[r2SCAN meta-GGA] amorphous indium-gallium oxide (1:2 In:Ga), Ga atom (bonded to 4 O; 3.18 Å from the defect) at an O vacancy holding one H (charge -1; as H on metal; the missing O was bonded to 1 In and 2 Ga; nearest metals Ga at 1.6 Å, In at 1.7 Å, Ga at 2.1 Å, Ga at 3.2 Å and Ga at 3.8 Å) (remark: such values missed their lab check; a learned potential made the glass; metals trap two of the electrons, and in HSE06 such forms are almost never as stable as charge +1): C_Q (e²qQ/h) of ⁷¹Ga = -12.1 MHz, quadrupolar asymmetry parameter ηQ = 0.21
[r2SCAN meta-GGA] amorphous indium-gallium oxide (1:5 In:Ga), Ga atom (bonded to 5 O at 1.88 to 2.05 Å), defect-free, quenched sample 3 (remark: such values missed their lab check; a learned potential made the glass; the sign means little, as η is near 1): C_Q (e²qQ/h) of ⁷¹Ga = 22.3 MHz, quadrupolar asymmetry parameter ηQ = 0.91
[HSE06 on r2SCAN geometries] amorphous gallium-zinc oxide (2:1 Ga:Zn), Ga atom (bonded to 4 O; 3.19 Å from the defect) at an O vacancy holding one H (charge +1; as H on metal; the missing O was bonded to 2 Ga and 1 Zn; nearest metals Ga at 1.9 Å, Zn at 2.0 Å, Ga at 2.5 Å, Ga at 2.5 Å and Zn at 3.5 Å) (remark: such values missed their lab check; a learned potential made the glass; includes a lasting rearrangement of the glass): C_Q (e²qQ/h) of ⁷¹Ga = 19.1 MHz
[LAK on r2SCAN geometries] amorphous Ga2O3, Ga atom (bonded to 4 O; 2.66 Å from the defect) at interstitial H (charge -1; as a hydroxyl; nearest metals Ga at 2.4 Å, Ga at 2.5 Å, Ga at 2.7 Å, Ga at 2.7 Å and Ga at 2.8 Å) (remark: such values missed their lab check; a learned potential made the glass; metals trap two of the electrons): C_Q (e²qQ/h) of ⁷¹Ga = -14.6 MHz
[HSE06 on r2SCAN geometries] amorphous gallium-zinc oxide (1:1 Ga:Zn), Ga atom (bonded to 5 O; 2.60 Å from the defect) at interstitial H (charge +1; as a hydroxyl; nearest metals Zn at 2.4 Å, Ga at 2.4 Å, Zn at 2.4 Å, Ga at 2.6 Å and Zn at 3.0 Å) (remark: such values missed their lab check; a learned potential made the glass; the sign means little, as η is near 1): C_Q (e²qQ/h) of ⁷¹Ga = -13.2 MHz
[LAK on r2SCAN geometries] In-Ga-Zn oxide (amorphous, 2:3:1 metal atomic ratio), Ga atom (neighbours O at 1.85, 1.92, 1.94 and 2.00 Å; H at 1.70 Å; nearest metal Ga at 2.90 Å; 1.7 Å from the defect) at interstitial H (charge -1; as H on metal; nearest metals Ga at 1.7 Å, Zn at 1.8 Å, Ga at 2.7 Å, Ga at 3.1 Å and In at 3.2 Å) (remark: such values missed their lab check; a learned potential made the glass; usually not the lowest form at this charge): C_Q (e²qQ/h) of ⁷¹Ga = 10.6 MHz, quadrupolar asymmetry parameter ηQ = 0.57
[LAK on r2SCAN geometries] amorphous gallium-zinc oxide (5:1 Ga:Zn), Ga atom (bonded to 5 O; 3.48 Å from the defect) at an O vacancy with one H 2.1 Å away (charge -1; as H on metal; the missing O was bonded to 3 Ga; the metals nearest to the vacant site are Ga at 1.5 Å, Ga at 1.7 Å, Ga at 2.5 Å, Ga at 3.5 Å and Zn at 3.5 Å) (remark: such values missed their lab check; a learned potential made the glass; metals trap two of the electrons): C_Q (e²qQ/h) of ⁷¹Ga = 15.5 MHz